Relaxed structures from a DFT study of these cases:
- an O vacancy with added H near the interface of orthorhombic Hf0.5Zr0.5O2(100) on amorphous Al2O3
- an O vacancy near the interface of orthorhombic Hf0.5Zr0.5O2(100) on amorphous Al2O3

They can include metastable forms and reference structures, such as a clean host or a free molecule. Learned potentials proposed many of the starting structures, and made any amorphous part.

A periodic cell (Al54HHf25O180Zr25, charge +2, net moment 1 μB), relaxed in r2SCAN:
285
Lattice="11.3069 0 0 0.0483 11.343 0 0 0 24.4208" pbc="T T T"
O 6.186 1.575 0.092
O 7.096 3.949 0.067
O 3.615 8.175 0.106
O 7.513 8.684 0.102
O 4.479 10.76 0.08
O 1.394 3.391 0.168
O 4.68 4.467 0.213
O 8.615 6.109 0.159
O 10.067 10.079 0.374
O 8.927 2.156 0.458
O 11.119 6.441 0.515
O 1.791 10.976 0.531
Zr 6.406 11.079 0.925
Zr 4.129 6.375 1.039
Zr 1.895 1.628 1.138
Zr 8.852 4.25 1.143
Zr 11.082 8.316 1.219
Hf 1.066 5.054 1.408
Hf 3.232 9.725 1.448
Hf 9.851 0.612 1.538
Hf 5.525 3.029 1.451
Hf 7.53 7.209 1.492
O 3.772 1.805 1.807
O 8.151 10.934 1.963
O 10.638 4.02 2.061
O 1.525 8.593 2.066
O 5.906 6.17 2.224
O 9.423 7.919 2.417
O 0.389 1.134 2.499
O 2.777 5.637 2.527
O 5.064 10.21 2.468
O 7.288 3.409 2.568
O 6.052 1.206 2.698
O 3.84 7.997 2.732
O 1.613 3.389 2.784
O 8.35 5.668 2.79
O 10.553 10.271 2.855
O 0.351 6.396 3.105
O 7.069 8.534 3.105
O 2.62 10.936 3.121
O 9.365 1.761 3.205
O 4.853 3.93 3.215
Zr 4.324 0.646 3.705
Zr 8.774 9.664 3.689
Zr 11.12 2.894 3.77
Zr 2.087 7.43 3.778
Zr 6.562 5.133 3.851
Hf 7.53 1.85 4.061
Hf 3.046 4.09 4.101
Hf 9.854 6.383 4.06
Hf 5.297 8.661 4.074
Hf 0.779 10.901 4.087
O 3.14 2.024 4.627
O 7.692 11.12 4.628
O 9.969 4.346 4.655
O 5.406 6.617 4.696
O 0.917 8.863 4.652
O 0.119 1.283 5.137
O 2.381 5.83 5.138
O 9.186 8.107 5.095
O 4.657 10.396 5.126
O 6.909 3.54 5.194
O 5.769 1.313 5.361
O 1.273 3.564 5.407
O 8.059 5.848 5.381
O 3.523 8.133 5.393
O 10.338 10.382 5.437
O 8.815 2.034 5.83
O 4.311 4.301 5.843
O 11.09 6.576 5.823
O 6.589 8.859 5.811
O 2.052 11.086 5.845
Zr 1.913 1.795 6.389
Zr 8.721 4.099 6.389
Zr 4.199 6.371 6.397
Zr 10.976 8.643 6.389
Zr 6.482 10.913 6.368
Hf 9.953 0.626 6.715
Hf 5.469 2.887 6.722
Hf 0.936 5.16 6.708
Hf 7.736 7.439 6.699
Hf 3.232 9.708 6.731
O 3.755 1.73 7.29
O 10.548 4.013 7.3
O 6.052 6.278 7.253
O 1.504 8.587 7.312
O 8.292 10.823 7.312
O 2.697 5.672 7.735
O 0.421 1.122 7.758
O 7.232 3.431 7.781
O 9.488 7.97 7.776
O 5.022 10.212 7.811
O 6.126 1.168 8.02
O 1.56 3.402 8.046
O 8.421 5.696 7.998
O 3.867 7.974 8.033
O 10.623 10.212 8.054
O 9.365 1.792 8.485
O 4.865 3.997 8.48
O 0.341 6.312 8.481
O 7.134 8.53 8.479
O 2.654 10.812 8.511
Zr 4.355 0.612 9.014
Zr 11.044 2.916 9.043
Zr 6.597 5.176 8.994
Zr 2.078 7.416 9.005
Zr 8.813 9.732 9.069
Hf 3.045 4.025 9.311
Hf 9.838 6.422 9.339
Hf 0.789 10.871 9.293
Hf 7.555 1.91 9.388
Hf 5.343 8.624 9.394
O 5.337 6.563 9.816
O 3.134 1.993 9.897
O 9.979 4.414 9.973
O 0.914 8.839 9.959
O 7.72 11.222 9.967
O 0.13 1.243 10.334
O 2.388 5.745 10.268
O 6.952 3.625 10.395
O 9.285 8.141 10.453
O 4.705 10.374 10.517
O 7.995 5.949 10.576
O 5.712 1.377 10.683
O 3.502 8.094 10.746
O 10.327 10.452 10.681
O 1.267 3.547 10.751
O 6.76 8.93 11.034
O 8.861 2.114 11.141
O 4.309 4.212 11.175
O 2.052 10.978 11.185
O 11.103 6.659 11.264
Zr 1.872 1.645 11.519
Zr 4.105 6.204 11.525
Zr 11.043 8.747 11.642
Zr 8.609 4.239 11.671
Zr 6.524 10.914 11.677
Hf 0.884 5.15 11.96
Hf 7.824 7.469 11.972
Hf 10.007 0.76 12.056
Hf 3.337 9.664 12.064
Hf 5.364 2.76 12.19
O 5.774 6.895 12.376
O 10.465 4.205 12.63
O 3.428 2.012 12.742
O 8.447 10.835 12.671
O 2.461 6.165 12.782
O 1.474 8.66 12.849
O 0.391 1.667 12.937
O 7.091 3.446 12.993
O 8.253 5.798 13.148
O 6.102 0.964 13.183
O 9.467 8.212 13.246
O 5.225 9.828 13.181
O 10.91 10.387 13.314
O 9.434 2.035 13.849
O 1.392 3.968 13.827
O 2.813 10.612 13.838
Al 10.969 3.04 13.908
Al 5.575 7.738 13.925
Al 9.248 9.908 14.013
O 4.418 3.86 14.089
O 3.798 8.084 14.072
Al 2.902 2.962 14.15
Al 2.104 7.281 14.185
Al 1.186 10.009 14.233
Al 7.927 2.748 14.358
O 0.289 6.431 14.487
Al 6.453 0.29 14.773
Al 7.659 5.731 14.815
O 5.886 6.116 14.837
Al 10.14 7.42 14.81
Al 4.155 9.916 14.833
Al 4.437 5.172 15.225
O 7.877 10.43 15.182
H 6.76 9.226 15.272
O 8.121 4.138 15.44
Al 0.979 4.993 15.419
O 2.73 5.831 15.376
O 1.454 8.522 15.382
O 7.094 1.729 15.464
O 5.991 8.627 15.469
O 10.113 9.107 15.517
O 2.322 2.281 15.57
O 10.834 3.88 15.556
O 0.828 11.064 15.67
O 5.112 11.227 15.706
O 8.865 6.668 15.756
O 3.399 9.759 16.434
Al 1.673 1.028 16.496
Al 9.421 3.942 16.673
Al 11.185 9.968 16.668
Al 8.381 10.238 16.94
O 4.45 4.857 16.962
Al 2.272 8.605 16.993
Al 7.386 1.916 17.17
O 1.181 5.191 17.248
Al 6.29 8.081 17.189
O 9.132 2.283 17.27
O 6.72 6.381 17.449
Al 4.399 10.93 17.411
Al 2.932 5.605 17.54
O 7.978 8.612 17.463
O 9.935 10.9 17.465
O 7.377 0.204 17.685
Al 8.653 6.844 17.743
O 2.814 0.542 17.758
O 0.525 1.455 17.773
O 6.491 3.176 17.811
O 3.135 7.326 17.782
Al 5.956 4.791 17.912
O 0.848 9.194 17.912
O 5.37 9.341 17.925
O 9.108 5.053 17.995
Al 10.175 1.193 18.238
O 10.412 7.16 18.245
Al 0.237 5.819 18.623
O 5.116 0.277 18.909
Al 1.708 1.052 19.15
O 3.149 5.304 19.335
Al 0.108 8.312 19.347
Al 6.945 0.056 19.41
O 1.258 6.955 19.514
Al 5.022 9.18 19.625
O 5.894 4.885 19.67
O 8.037 6.763 19.713
O 10.214 2.095 19.789
O 1.722 2.8 19.766
O 10.893 4.711 19.828
Al 3.095 7.199 19.798
O 5.049 7.435 19.848
O 3.254 9.152 19.846
O 8.799 0.14 19.994
Al 9.086 5.09 20.009
O 0.565 11.183 19.973
O 9.872 8.874 20.148
O 6.821 1.588 20.311
O 4.486 2.796 20.324
O 8.135 3.664 20.311
Al 3.088 3.839 20.276
Al 6.351 6.405 20.342
O 6.435 9.999 20.33
O 2.841 0.49 20.437
Al 4.521 1.038 20.387
Al 0.123 3.159 20.424
Al 6.296 3.338 20.504
Al 8.611 1.935 20.631
Al 2.092 10.221 20.737
Al 10.28 10.577 20.654
O 0.863 8.925 20.985
Al 8.936 7.683 21.16
O 9.325 5.971 21.594
O 3.071 7.149 21.806
O 5.035 0.278 21.938
O 2.538 4.278 21.951
O 7.752 8.696 22.029
O 0.232 2.737 22.134
O 6.441 6.224 22.078
Al 6.35 10.281 22.086
O 6.258 3.48 22.301
O 8.751 2.033 22.393
O 0.477 6.348 22.444
Al 0.286 8.106 22.422
O 2.801 10.097 22.41
O 10.312 10.565 22.405
O 5.308 8.881 22.532
Al 2.136 5.889 22.641
Al 3.606 8.55 22.798
Al 1.807 2.967 22.926
O 9.876 7.983 22.906
Al 3.674 0.141 23.079
Al 6.593 7.761 23.101
Al 10.07 5.987 23.306
O 2.738 1.58 23.384
Al 7.331 2.458 23.434
Al 10.19 2.455 23.409
Al 6.05 4.953 23.403
Al 8.85 9.581 23.403
O 7.445 10.869 23.375
O 10.034 4.207 23.781
O 0.82 8.935 23.841
Al 0.247 10.678 23.82
O 11.133 1.097 24.248
O 5.911 6.671 24.324
O 2.405 5.827 24.375

A periodic cell (Al54HHf25O180Zr25, charge +2, net moment 1 μB), relaxed in r2SCAN:
285
Lattice="11.3069 0 0 0.0483 11.343 0 0 0 24.4208" pbc="T T T"
O 6.195 1.586 0.088
O 7.1 3.962 0.059
O 3.617 8.186 0.102
O 7.505 8.708 0.11
O 4.484 10.771 0.086
O 1.395 3.408 0.174
O 4.683 4.478 0.21
O 8.613 6.128 0.153
O 10.07 10.095 0.371
O 8.946 2.174 0.463
O 11.12 6.457 0.514
O 1.799 10.987 0.529
Zr 6.416 11.085 0.924
Zr 4.131 6.384 1.038
Zr 1.899 1.642 1.139
Zr 8.856 4.263 1.138
Zr 11.084 8.334 1.218
Hf 5.529 3.036 1.446
Hf 1.064 5.068 1.408
Hf 3.237 9.731 1.447
Hf 9.858 0.623 1.534
Hf 7.532 7.219 1.491
O 3.777 1.812 1.809
O 8.159 10.944 1.965
O 10.639 4.03 2.064
O 1.53 8.595 2.063
O 5.913 6.172 2.221
O 9.427 7.923 2.412
O 0.395 1.135 2.497
O 2.78 5.638 2.522
O 5.071 10.21 2.467
O 7.295 3.41 2.558
O 6.056 1.208 2.692
O 3.847 7.996 2.726
O 1.616 3.39 2.783
O 8.354 5.674 2.791
O 10.565 10.267 2.847
O 0.357 6.394 3.108
O 7.077 8.538 3.106
O 2.627 10.935 3.122
O 9.374 1.762 3.206
O 4.859 3.934 3.212
Zr 4.333 0.643 3.701
Zr 8.788 9.66 3.689
Zr 11.126 2.893 3.77
Zr 6.571 5.128 3.848
Zr 2.094 7.428 3.774
Hf 7.537 1.844 4.053
Hf 3.051 4.087 4.096
Hf 9.861 6.372 4.063
Hf 5.304 8.656 4.07
Hf 0.787 10.895 4.084
O 3.153 2.021 4.629
O 7.695 11.113 4.624
O 9.976 4.339 4.66
O 5.417 6.613 4.696
O 0.922 8.857 4.651
O 0.127 1.274 5.133
O 2.389 5.824 5.131
O 9.191 8.095 5.092
O 4.665 10.388 5.123
O 6.914 3.529 5.179
O 5.774 1.303 5.356
O 1.279 3.556 5.404
O 8.068 5.832 5.393
O 3.526 8.129 5.381
O 10.338 10.369 5.427
O 8.823 2.022 5.823
O 4.316 4.293 5.84
O 11.101 6.566 5.825
O 6.596 8.846 5.812
O 2.06 11.077 5.846
Zr 1.929 1.787 6.387
Zr 8.723 4.078 6.397
Zr 4.201 6.366 6.388
Zr 10.983 8.63 6.387
Zr 6.485 10.899 6.361
Hf 9.964 0.613 6.704
Hf 5.464 2.874 6.711
Hf 0.943 5.147 6.71
Hf 7.74 7.422 6.701
Hf 3.237 9.696 6.728
O 3.761 1.706 7.302
O 10.558 3.995 7.308
O 6.054 6.262 7.257
O 1.51 8.581 7.315
O 8.295 10.819 7.308
O 7.224 3.406 7.747
O 2.703 5.663 7.725
O 0.435 1.105 7.751
O 9.495 7.945 7.771
O 5.026 10.195 7.81
O 6.118 1.141 8.011
O 1.595 3.385 8.041
O 8.414 5.669 8.032
O 3.884 7.952 8.006
O 10.626 10.197 8.042
O 9.377 1.774 8.47
O 4.87 3.984 8.485
O 0.346 6.284 8.489
O 7.139 8.51 8.477
O 2.665 10.788 8.526
Zr 4.362 0.582 9.032
Zr 11.093 2.868 9.02
Zr 6.57 5.173 9.003
Zr 2.101 7.384 9
Zr 8.816 9.715 9.059
Hf 7.556 1.853 9.335
Hf 3.069 4.014 9.344
Hf 9.847 6.397 9.348
Hf 0.799 10.809 9.296
Hf 5.34 8.6 9.38
O 5.341 6.556 9.846
O 3.164 1.972 9.932
O 10.048 4.373 10.009
O 0.895 8.79 9.952
O 7.704 11.19 9.957
O 0.142 1.186 10.323
O 6.993 3.578 10.314
O 2.409 5.724 10.257
O 9.271 8.122 10.429
O 4.721 10.338 10.532
O 8.03 5.89 10.643
O 5.711 1.368 10.71
O 1.266 3.476 10.712
O 3.49 8.07 10.68
O 10.322 10.418 10.672
O 6.777 8.915 11.034
O 8.873 2.059 11.108
O 4.334 4.231 11.228
O 2.055 10.91 11.226
O 11.043 6.63 11.263
Zr 1.877 1.563 11.516
Zr 8.582 4.085 11.574
Zr 4.067 6.27 11.632
Zr 11.035 8.719 11.646
Zr 6.521 10.908 11.696
Hf 0.785 5.055 11.88
Hf 7.819 7.488 11.941
Hf 10.023 0.702 12.056
Hf 3.39 9.562 12.115
Hf 5.3 2.74 12.241
O 5.928 6.787 12.356
O 8.46 10.798 12.646
O 10.372 4.222 12.709
O 2.286 6.004 12.712
O 3.393 1.964 12.781
O 1.438 8.609 12.842
O 0.371 1.664 12.917
O 7.074 3.446 12.971
O 6.107 0.929 13.214
O 5.25 9.763 13.192
O 8.383 5.745 13.294
O 9.466 8.19 13.264
O 10.928 10.376 13.307
H 9.338 5.533 13.399
O 3.798 7.715 13.436
O 9.409 2.024 13.844
O 1.325 3.924 13.834
Al 10.95 3.005 13.944
Al 5.579 7.749 13.873
O 2.899 10.457 13.903
Al 9.255 9.908 14.027
O 4.382 3.818 14.103
Al 2.08 7.185 14.077
Al 2.845 2.945 14.163
Al 1.224 9.938 14.259
Al 7.918 2.776 14.36
O 0.242 6.419 14.518
Al 6.516 0.282 14.812
O 5.88 6.061 14.787
Al 10.158 7.456 14.866
Al 7.608 5.762 14.993
Al 4.288 9.961 14.986
Al 4.418 5.158 15.21
O 7.96 10.507 15.178
O 2.721 5.815 15.308
O 1.631 8.442 15.326
Al 0.957 4.984 15.418
O 7.082 1.774 15.47
O 8.12 4.145 15.478
O 5.425 8.544 15.451
O 10.204 9.118 15.5
O 2.259 2.269 15.58
O 10.811 3.865 15.592
O 0.85 11.035 15.667
O 8.884 6.695 15.795
O 5.165 11.308 15.781
Al 1.656 1.012 16.531
O 3.329 9.917 16.503
Al 9.413 3.934 16.727
Al 11.151 10.034 16.701
Al 8.301 10.266 16.927
O 4.421 4.874 16.954
Al 6.162 8.145 17.018
Al 2.297 8.641 16.979
Al 7.358 1.952 17.177
O 1.18 5.231 17.238
O 9.102 2.29 17.337
O 6.689 6.411 17.35
O 7.883 8.627 17.368
O 9.866 10.892 17.476
Al 4.389 11.016 17.471
Al 2.926 5.641 17.551
O 7.327 0.243 17.689
Al 8.596 6.903 17.747
O 2.824 0.665 17.816
O 0.465 1.387 17.794
O 6.461 3.21 17.824
O 3.157 7.361 17.772
Al 5.934 4.832 17.897
O 0.841 9.206 17.88
O 5.368 9.41 17.924
O 9.074 5.091 18.006
Al 10.107 1.158 18.325
O 10.379 7.199 18.25
Al 0.225 5.869 18.606
O 5.103 0.323 18.97
Al 1.677 1.099 19.176
O 3.146 5.346 19.34
Al 0.097 8.35 19.332
Al 6.928 0.106 19.416
O 1.258 7 19.486
Al 5.038 9.215 19.615
O 5.887 4.929 19.656
O 8.009 6.814 19.693
O 10.23 2.165 19.819
O 1.711 2.853 19.755
O 10.89 4.769 19.818
Al 3.096 7.245 19.794
O 8.854 0.215 19.916
O 5.036 7.474 19.856
O 3.26 9.199 19.851
Al 9.078 5.135 19.984
O 0.555 11.201 19.987
O 9.858 8.915 20.142
O 6.851 1.626 20.327
O 4.483 2.833 20.331
O 8.128 3.718 20.314
Al 3.087 3.877 20.273
Al 6.336 6.444 20.342
O 6.46 10.033 20.335
Al 4.48 1.078 20.425
Al 0.13 3.231 20.439
O 2.803 0.541 20.483
Al 6.295 3.375 20.489
Al 8.625 2.003 20.633
Al 2.086 10.248 20.746
Al 10.279 10.604 20.66
O 0.854 8.946 20.98
Al 8.926 7.718 21.149
O 9.315 6.011 21.575
O 3.059 7.177 21.803
O 5.028 0.303 21.95
O 2.541 4.304 21.952
O 7.748 8.716 22.036
O 0.244 2.777 22.142
O 6.434 6.249 22.075
Al 6.344 10.306 22.089
O 6.254 3.505 22.291
O 8.755 2.06 22.395
O 0.471 6.363 22.438
Al 0.284 8.121 22.416
O 2.795 10.116 22.419
O 10.295 10.589 22.407
O 5.306 8.904 22.532
Al 2.133 5.912 22.64
Al 3.604 8.569 22.797
Al 1.819 2.993 22.933
O 9.876 8.005 22.905
Al 3.668 0.156 23.095
Al 6.589 7.783 23.104
Al 10.062 6.011 23.297
O 2.747 1.605 23.396
Al 7.322 2.477 23.418
Al 10.198 2.477 23.411
Al 6.052 4.971 23.4
Al 8.849 9.598 23.404
O 7.447 10.889 23.372
O 10.032 4.231 23.775
O 0.819 8.952 23.835
Al 0.25 10.694 23.817
O 11.144 1.111 24.241
O 5.912 6.686 24.325
O 2.405 5.843 24.373

A periodic cell (Al54HHf25O180Zr25, charge +1), relaxed in r2SCAN:
285
Lattice="11.3069 0 0 0.0483 11.343 0 0 0 24.4208" pbc="T T T"
O 6.196 1.595 0.093
O 7.105 3.97 0.068
O 3.623 8.19 0.105
O 7.52 8.7 0.105
O 4.488 10.771 0.083
O 1.406 3.414 0.169
O 4.687 4.483 0.211
O 8.622 6.129 0.16
O 10.075 10.098 0.374
O 8.938 2.178 0.459
O 11.129 6.463 0.509
O 1.806 10.999 0.522
Zr 6.41 11.103 0.944
Zr 4.136 6.39 1.046
Zr 1.901 1.651 1.145
Zr 8.857 4.269 1.151
Zr 11.086 8.335 1.228
Hf 1.07 5.073 1.413
Hf 9.856 0.63 1.544
Hf 5.53 3.046 1.456
Hf 7.536 7.225 1.5
Hf 3.239 9.739 1.454
O 3.778 1.821 1.803
O 8.158 10.949 1.961
O 10.644 4.033 2.061
O 1.534 8.605 2.062
O 5.915 6.175 2.223
O 9.427 7.932 2.415
O 0.395 1.145 2.499
O 2.782 5.647 2.523
O 5.071 10.221 2.468
O 7.294 3.419 2.571
O 6.054 1.218 2.699
O 3.849 8.006 2.727
O 1.616 3.401 2.783
O 8.354 5.681 2.792
O 10.558 10.282 2.851
O 0.354 6.407 3.098
O 7.075 8.546 3.106
O 2.624 10.946 3.118
O 9.368 1.771 3.208
O 4.856 3.942 3.216
Zr 4.329 0.653 3.718
Zr 8.786 9.671 3.705
Zr 11.126 2.903 3.782
Zr 2.094 7.438 3.783
Zr 6.569 5.139 3.862
Hf 7.534 1.856 4.075
Hf 3.05 4.094 4.111
Hf 9.86 6.383 4.072
Hf 5.304 8.664 4.082
Hf 0.784 10.907 4.095
O 3.141 2.028 4.623
O 0.912 8.865 4.643
O 7.687 11.123 4.622
O 9.968 4.346 4.658
O 5.41 6.621 4.696
O 0.116 1.286 5.135
O 2.381 5.833 5.132
O 9.185 8.106 5.092
O 4.66 10.399 5.121
O 6.907 3.545 5.201
O 5.772 1.317 5.364
O 1.276 3.563 5.406
O 8.063 5.848 5.385
O 3.523 8.137 5.377
O 10.333 10.382 5.428
O 8.809 2.031 5.833
O 4.311 4.297 5.846
O 11.092 6.573 5.817
O 6.588 8.855 5.815
O 2.053 11.087 5.838
Zr 1.917 1.796 6.404
Zr 8.711 4.098 6.414
Zr 4.194 6.375 6.406
Zr 10.973 8.639 6.396
Zr 6.477 10.914 6.382
Hf 9.948 0.623 6.723
Hf 5.463 2.885 6.744
Hf 0.929 5.152 6.725
Hf 7.726 7.43 6.717
Hf 3.229 9.703 6.736
O 3.758 1.71 7.285
O 10.545 3.988 7.299
O 6.049 6.262 7.257
O 1.501 8.584 7.297
O 8.288 10.817 7.302
O 2.696 5.666 7.724
O 0.421 1.112 7.753
O 7.231 3.419 7.796
O 9.482 7.962 7.772
O 5.019 10.205 7.802
O 6.122 1.156 8.027
O 1.57 3.394 8.046
O 8.412 5.682 8.003
O 3.865 7.965 7.998
O 10.618 10.205 8.037
O 9.356 1.766 8.493
O 4.859 3.976 8.494
O 0.324 6.297 8.466
O 7.129 8.517 8.493
O 2.65 10.793 8.506
Zr 4.358 0.583 9.035
Zr 11.062 2.883 9.048
Zr 6.576 5.175 9.032
Zr 2.082 7.391 9.002
Zr 8.817 9.723 9.073
Hf 0.789 10.827 9.3
Hf 7.547 1.878 9.411
Hf 3.052 4.012 9.356
Hf 9.822 6.418 9.357
Hf 5.333 8.593 9.406
O 5.291 6.548 9.807
O 3.129 1.956 9.896
O 0.868 8.795 9.93
O 10.025 4.396 9.994
O 7.678 11.174 9.969
O 2.357 5.729 10.25
O 0.12 1.202 10.326
O 6.922 3.594 10.411
O 9.24 8.141 10.446
O 4.683 10.346 10.516
O 8.001 5.912 10.567
O 5.694 1.349 10.705
O 1.264 3.474 10.721
O 3.461 8.082 10.673
O 10.307 10.434 10.663
O 8.843 2.076 11.147
O 6.647 8.862 11.104
O 4.26 4.21 11.211
O 11.045 6.629 11.234
O 2.02 10.906 11.184
Zr 1.869 1.563 11.517
Zr 4.052 6.264 11.613
Zr 10.999 8.72 11.632
Zr 8.599 4.223 11.669
Zr 6.489 10.891 11.713
Hf 0.786 5.066 11.884
Hf 7.782 7.428 12.044
Hf 9.988 0.718 12.067
Hf 3.353 9.582 12.095
Hf 5.361 2.785 12.191
O 5.876 6.553 12.328
O 10.449 4.114 12.645
O 8.435 10.764 12.64
O 3.433 1.931 12.723
O 2.31 5.989 12.739
O 1.425 8.59 12.832
O 0.384 1.612 12.934
O 7.092 3.475 13.001
O 6.215 0.996 13.201
O 8.39 5.748 13.154
O 9.493 8.168 13.232
O 5.092 10.031 13.229
O 10.883 10.353 13.304
O 3.863 7.768 13.447
O 2.74 10.551 13.848
O 9.424 1.982 13.872
Al 10.97 2.975 13.935
O 1.374 3.873 13.869
Al 5.713 7.563 13.883
Al 9.208 9.848 14.012
Al 2.879 2.861 14.136
O 4.407 3.74 14.1
Al 2.108 7.191 14.063
Al 1.135 9.917 14.237
Al 7.926 2.749 14.354
O 0.29 6.397 14.496
Al 6.538 0.299 14.788
Al 7.692 5.734 14.784
Al 10.134 7.363 14.781
Al 4.166 10.182 14.846
O 5.908 5.949 14.856
Al 4.451 5.052 15.222
O 7.957 10.511 15.192
O 2.78 5.801 15.332
O 1.639 8.438 15.313
O 8.146 4.133 15.444
Al 0.981 4.966 15.393
O 7.082 1.778 15.494
O 2.359 2.116 15.545
O 10.189 9.04 15.48
O 10.846 3.841 15.588
O 5.284 8.364 15.57
O 0.805 10.987 15.686
O 8.904 6.62 15.788
O 5.183 11.313 15.768
H 4.445 7.989 15.907
O 3.353 9.911 16.43
Al 1.651 0.947 16.524
Al 9.425 3.942 16.686
Al 11.107 9.966 16.684
Al 8.304 10.28 16.929
O 4.438 4.826 16.978
Al 2.275 8.67 16.959
Al 6.249 8.111 17.145
Al 7.378 1.96 17.187
O 1.2 5.227 17.222
O 9.121 2.294 17.326
O 7.935 8.624 17.373
Al 2.946 5.655 17.498
O 6.697 6.417 17.467
O 9.873 10.883 17.48
Al 4.407 10.999 17.455
O 7.334 0.246 17.704
Al 8.641 6.854 17.704
O 3.201 7.386 17.691
O 2.813 0.588 17.822
O 0.487 1.399 17.788
O 6.485 3.199 17.878
Al 5.95 4.82 17.919
O 0.835 9.201 17.878
O 5.387 9.408 17.923
O 9.102 5.067 18.008
Al 10.13 1.169 18.3
O 10.399 7.183 18.257
Al 0.254 5.858 18.594
O 5.104 0.301 18.974
Al 1.687 1.09 19.173
O 3.164 5.365 19.313
Al 0.109 8.339 19.336
Al 6.945 0.11 19.43
O 1.296 7.007 19.452
Al 5.043 9.24 19.624
O 1.729 2.852 19.746
O 5.884 4.928 19.682
O 8.039 6.804 19.713
O 10.244 2.156 19.812
O 10.918 4.771 19.822
Al 3.121 7.243 19.795
O 5.059 7.491 19.847
O 3.265 9.198 19.831
O 8.854 0.21 19.935
Al 9.099 5.135 19.988
O 0.564 11.193 19.985
O 9.874 8.909 20.147
O 6.856 1.625 20.34
O 4.489 2.832 20.327
O 8.146 3.716 20.319
Al 3.102 3.891 20.253
Al 6.358 6.447 20.338
O 6.473 10.034 20.342
Al 4.486 1.078 20.427
Al 0.145 3.225 20.433
O 2.809 0.539 20.485
Al 6.308 3.374 20.496
Al 8.638 2.001 20.636
Al 2.093 10.244 20.743
Al 10.284 10.603 20.66
O 0.873 8.931 20.979
Al 8.942 7.71 21.157
O 9.339 6.001 21.588
O 3.082 7.177 21.797
O 2.552 4.311 21.937
O 5.032 0.299 21.95
O 7.761 8.716 22.035
O 0.255 2.78 22.139
O 6.445 6.252 22.075
Al 6.355 10.308 22.099
O 6.269 3.505 22.299
O 8.769 2.062 22.397
O 0.489 6.371 22.436
Al 0.292 8.128 22.424
O 2.809 10.11 22.411
O 10.312 10.589 22.406
O 5.318 8.903 22.532
Al 2.148 5.917 22.639
Al 3.619 8.569 22.803
Al 1.832 3 22.928
O 9.885 8.006 22.908
Al 3.67 0.156 23.096
Al 6.603 7.782 23.106
Al 10.074 6.011 23.308
O 2.755 1.609 23.387
Al 7.342 2.48 23.436
Al 10.207 2.483 23.414
Al 6.058 4.974 23.404
Al 8.854 9.598 23.412
O 7.455 10.891 23.379
O 10.043 4.233 23.783
O 0.826 8.959 23.84
Al 0.254 10.699 23.826
O 11.143 1.119 24.247
O 5.916 6.689 24.324
O 2.414 5.846 24.371
